Experiment gives TaN (phase not stated) a work function of 4.3 eV (film, approximate, gate metal). With DFT (PBE), we obtain for the (10-10) surface of TaN (P-62m) (16.6 Å film) a vacuum work function of 4.4 eV.
With DFT (PBE), we obtain for the (110) surface plane of white tin (tin) (film 6.2 angstroms in thickness) a density of electronic states g(E) within roughly 0.2 eV on either side of the Fermi level of 0.947 states/eV per atom.
Calculations on N1 Nb1 Ta1 (P3m1, No. 156) with r2SCAN+SOC yield a density of electronic states g(E) within roughly 0.2 eV on either side of the Fermi level of 0.373 states/eV per atom and a mean Fermi speed of 6.431 10⁵ m/s.
Calculations on the (100) surface of SrHBr (P4/nmm) (6.3 Å film) with DFT (PBEsol) yield a CBM depth below vacuum of 1.5 eV.
Calculations on Br6 Cs1 Pb2 Tl1 (Pmn2_1, No. 31) with AM05 yield a me* of 0.57 mₑ.
Calculations on In4 S1 Se3 (C2/m, No. 12) with r2SCAN+D3(BJ) yield a me* of 0.13 mₑ.
Calculations on the Ga(Si) defect (site 1 of 2) in Ge1 O8 Si3 (P-4, No. 81) (on 1 of 6 sublattice sites) with DFT (PBEsol) yield a net spin magnetisation per cell of 1 Bohr magnetons and a maximum site-projected spin moment of 0.366 Bohr magnetons.
With DFT (PBE), we obtain for Ga1 Ge1 Mn1(100) surface (P4/nmm, No. 129) (film 5.9 angstroms in thickness) an E_surf of 1.1 J m⁻².
With DFT (r2SCAN), we obtain for the v(N)^{0} defect in δ′-dititanium nitride (I4_1/amd, No. 141) (simulation box of 30 atoms) a density of electronic states g(E) within roughly 0.4 eV on either side of the Fermi level of 0.557 states/eV per atom.
Calculations on Nb1 W1 (Cmmm, No. 65) with DFT (PBE) yield an atomic volume of 17 Å^3/atom.
Calculations on Ga3 La1 Pd1(100) surface (I-4m2, No. 119) (film 8.5 angstroms in thickness) with vdW-DF-cx yield a density of electronic states g(E) within roughly 0.2 eV on either side of the Fermi level of 0.419 states/eV per atom.
With PBEsol+D3(BJ), we obtain for the O(N) defect in As1 B2 N1 (C2/m, No. 12) (12.5% O-doped, at a (010) biaxial strain of +3% (ordered structure's axes)) a density of electronic states g(E) within roughly 0.4 eV on either side of the Fermi level of 0.112 states/eV per atom.
With DFT (PBEsol), we obtain for Al1 Bi2 Fe1 O6 (R3, No. 146) (remark: not the ground state) a cell parameter a of 5.474 angstrom and a lattice constant c of 13.56 angstrom.
With r2SCAN+SOC, we obtain for the (11-20) surface of PbSiGe2 (P3m1) (8.5 Å film) a density of electronic states g(E) within roughly 0.2 eV on either side of the Fermi level of 0.345 states/eV per atom.
With DFT (PBEsol), we obtain for Cd1 O4 Zn3(010) surface (Cm, No. 8) (film 6.6 angstroms in thickness) an E_surf of 0.9 J m⁻².
Calculations on the N(O) defect (site 2 of 2) in BZO (Cmmm, No. 65) (+0.8% equibiaxial strain parallel to (110), N doping level 4.17%) with DFT (PBE) yield a net spin magnetisation per cell of 0.999 Bohr magnetons and a maximum site-projected spin moment of 0.467 Bohr magnetons.
Calculations on the N(O) defect in Ca1 O2 Sr1 (R-3m, No. 166) (on 1 of 14 sublattice sites) with DFT (LDA) yield an energy of substitution of 5.9 eV.
Calculations on the v(Ga)^{0} defect (site 1 of 2) in Al2 Ga4 P3 Sb3 (P-4m2, No. 115) (simulation box of 24 atoms) with DFT (PBE) yield an average displacement of first-nearest-neighbor atoms away from the defect site of -0.351 angstrom and a maximum host-atom displacement Δr_max of 0.889 angstrom.
With vdW-DF-cx, we obtain for C3 Ge2 Si3(110) surface (Fmm2, No. 42) (film 11.9 angstroms in thickness) (remark: doubtful: it includes the strain energy of another functional's geometry) an E_surf of 1.9 J m⁻².
Calculations on the v(Ti)^{0} defect (site 1 of 2) in Hf1 O8 Ti3 (Cmmm, No. 65) (simulation box of 24 atoms) with DFT (PBE) yield a computed widest gap in the density of states around EF of 2.136 eV and a computed E_gap (HOMO-LUMO) of 0.000 eV.
With DFT (PBEsol), we obtain for Al substituting for Ge (site 2 of 2) in a sheet of GeAsSe (1 in 8) a vacuum work function of 5.6 eV.
Calculations on Cd2 Hg1 Mg1 Se4 (Pmm2, No. 25) with DFT (r2SCAN) yield an atomic volume of 28 Å^3/atom.
Calculations on In3 N4 Y1 (Pm-3m, No. 221) with PET-OMat-S (machine-learned potential) yield a highest Γ-point phonon frequency of the simulation cell of 466.6 cm-1 and a ΔE_mix vs. Fm-3m YN and Fm-3m InN of 20.01 meV/atom.
With WC, we obtain for MoPt2-type VNi2(001) surface (film 11.3 angstroms in thickness) (remark: doubtful: it includes the strain energy of another functional's geometry) an E_surf of 3.1 J m⁻².